Simulation summary

triclinic Zr$_{2}$HfSi$_{3}$N$_{8}$ (P1) was studied in DFT (PBEsol), where its static permittivity equals 20.5.
tetragonal AgTe$_{2}$Se (I4/mmm) was studied in DFT-LDA (remark: doubtful: it includes the strain energy of another functional's geometry), where its energy of mixing from AgTe3 and AgSe3 in the Im-3m structure equals -25.66 meV/atom.
Within HSE03, Fe substituting for Nb in BaSrNb2O6 (I4/mmm) (1 in 6) is found to have a net spin moment of the cell of 1.604 μB and a largest spin moment on one atom of 3.728 μB.
A Fe dopant on a Mo site in 2H-MoSe$_{2}$ (P6$_{3}$/mmc) (1 in every 8 substituted) was studied in SevenNet-0+D3(BJ) (machine-learned potential), where its substitution energy equals 2.00 eV.
Hf3Nb5C2N6 (Amm2) was studied in r2SCAN meta-GGA, where its density equals 10.23 g/cm³, its mean distance to the nearest neighbour equals 2.199 Å, its lattice constant a equals 4.425 Å, its lattice constant b equals 6.417 Å, its lattice constant c equals 12.67 Å and its mean distance from N to its 6 nearest neighbours equals 2.256 Å.
Within r2SCAN+D3(BJ), a sheet of Ga2TeSe (R3m) (3 layers) (remark: doubtful) is found to have an electron affinity of 3.66 eV.
A neutral F interstitial in trigonal AlGaInSb$_{3}$ (P3m1) (24-atom simulation cell) was studied in PBE+D3 (remark: doubtful), where its net spin moment of the cell equals 0.444 μB and its largest spin moment on one atom equals 0.205 μB.
Within HSE06@PBE, tetragonal HfMgN$_{2}$ (I$\bar{4}$2d) is found to have a calculated band gap of 3.68 eV.
Within DFT (PBEsol), an isolated sheet of Nb$_{4}$S$_{4}$Te$_{3}$Se is found to have a mean distance to the nearest neighbour of 2.539 Å, a height between the outermost atoms of 3.873 Å, a lattice constant a of 6.653 Å, a lattice constant b of 12.00 Å, a mean distance from Se to its 3 nearest neighbours of 2.589 Å and a mean distance from Te to its 3 nearest neighbours of 2.828 Å.
Within DFT (PBE), a Pb dopant on an In site (next to 1 As and 3 P) in monoclinic Al$_{2}$In$_{3}$P$_{2}$As$_{3}$ (Cm) (1 in every 9 substituted) is found to have a substitution energy of 1.34 eV.
A (100) film of ThSb2 (about 9 Å thick) was studied in DFT (PBEsol), where its lattice constant a equals 4.373 Å, its lattice constant b equals 8.959 Å, its mean distance to the nearest neighbour equals 3.067 Å and its height between the outermost atoms equals 7.664 Å.
TaRuCoAl (P4mm) was studied in revPBE (remark: doubtful: it includes the strain energy of another functional's geometry), where its energy of formation equals -0.49 eV per atom.
Within DFT (PBE), the (010) surface of TaNbN2 (Imm2) (4.3 Å film) is found to have a surface energy of 3.35 J/m².
Within r2SCAN+SOC, orthorhombic Al$_{3}$N$_{2}$As (Imm2) is found to have a density of states within about 0.2 eV of the Fermi level of 0.140 states/eV per atom.
Within TPSS, a Hf dopant on a Ta site (site 2 of 2) in monoclinic Ta$_{2}$LuYO$_{8}$ (P2) (1 in every 4 substituted) is found to have a net spin moment of the cell of 1 μB and a largest spin moment on one atom of 0.204 μB.
A neutral vacancy on the Sn sublattice in orthorhombic ordered Sn$_{0.5}$Si$_{0.5}$O$_{2}$ (Cmmm) (24-atom supercell at +1% (001) epitaxial strain, {001} in tetragonal indexing) was studied in DFT (PBEsol), where its mean outward shift of the defect site's first shell of neighbours equals 0.120 Å and its largest shift of a host atom equals 0.364 Å.